First-principles data

## Br/Cu(111) at a coverage of 1.5 atoms/nm², recoil ejection of CuBr from the surface, kick along the outward normal to the group CuBr as a whole with ligands that it shared with its neighbours, which has 9 Cu-Cu and 2 Br-Cu bonds to the surface and whose Cu lies 2.02 Å below the highest atom, 0.66 nm² cell at 0 K
r2SCAN meta-GGA results
mean length of its Cu-Cu bonds to the surface (before the kick): 2.54 Å
mean length of its Br-Cu bonds to the surface (before the kick): 2.50 Å
Cu-Br bond length within the group (before the kick): 2.52 Å
total Bader charge of the group (before the kick): -0.34 e
Bader charge of the kicked Cu (before the kick): 0.10 e
mean Bader charge of the Cu bonded to it (before the kick): 0.02 e